Computed values

Crystal, Symmetry, System, Functional, Result, measured
MgHg₂STe₂, "P3m1, #156", -, PET-OMAD-S (machine-learned potential), volume per atom 30.8 Å³/atom, -
beta-V2O5, P21/m, -, HSEsol, calculated E_g 2.72 eV, V2O5 (Pmmn): band gap = 2.17 eV
CsSbF₆(112̄0) surface, "R3̄, #148", 11.3 Å film, r²SCAN, specific surface energy 0.11 J m⁻², -
ordered Hg₀.₅Zn₀.₅Se, "P3m1, #156", -, HSE, calculated minimum direct energy gap 0.671 eV, -